amorphous InGaZnO4 surface with an OH density of 6.9 nm⁻², reaction O-Zr(C5H5)(NMe2)2* + H2O → O-Zr(C5H5)(NMe2)(OH)* + HNMe2 (co-reactant's ligand exchange; following O-H* + ZrCp(NMe2)3 → O-Zr(C5H5)(NMe2)2* + HNMe2; the grafted Zr is bonded to two O of the surface), A = 1.16 nm² per surface cell; r2SCAN+rVV10 (remark: one patch of a glass that a learned potential made); d(Zr-O) of the new bond, product 2.00 angstrom